Computed values

compound  space group  functional  resistivity at 300 K of a square wire 8 nm wide [μΩ cm]
Cr2CN  No. 187  GGA-PBEsol  9.6